Within rev-vdW-DF2, an ordered monolayer of the sulfonic acid C4H10O3S (R-SO3H → RSO3* + H*, R = butyl, H* on a surface anion) on clean GaN(10-10) surface (2-molecule cell, 2.43 molecules/nm²) is found to have a number of gauche bonds in the tails of 1 per cell, a mean number of bonds to the surface of 2 per molecule and a mean bond length from the molecule's O to the surface's Ga of 1.99 Å.